DFT results

Crystal & Space group & System & Functional & Remark & Result \\
\hline
ordered MgSe$_{0.5}$S$_{0.5}$ & P-4m2 & -3% strain along [100], no Poisson relaxation & DFT (r2SCAN) & doubtful & hole conductivity effective mass (directional harmonic mean) 0.640 mₑ \\
bismuthinite (Bi$_2$S$_3$) & Pnma & -2% uniaxial deformation along [001] & CHGNet 0.3.0+D3(BJ) (machine-learned potential) & - & energy difference ΔE with respect to the unstrained lattice 0.635 meV per atom; longitudinal stress in uniaxial tension (+) or compression (−) -0.411 GPa \\
Pt$_2$Fe$_5$Mn & I4/mmm & - & DFT (PBEsol) & - & V/N 12.6 Å³ per atom \\
In$_3$Pt$_2$ & P-3m1 & - & DFT (PBEsol) & - & formation energy from the elements -0.48 eV atom⁻¹ \\
Cu$_3$LiNaKP$_2$ & R3m & - & DFT (r2SCAN) & - & V/N 18.5 Å³ per atom \\
Zr$_3$O$_5$ & C2/c & - & DFT (r2SCAN) & - & mean bond length between the Zr site and its 6 nearest neighbours 2.173 Å \\
Rh$_5$Hf & Cmmm & - & DFT (r2SCAN) & - & mean density of states in a window of roughly ±0.2 eV centred on E$_F$ 1.061 states/eV per atom \\
Pt$_3$Rh$_5$ & I-4m2 & lattice parameters set to Co$_5$Pt$_3$ values & DFT (PBEsol) & - & mean density of states in a window of roughly ±0.2 eV centred on E$_F$ 1.241 states/eV per atom \\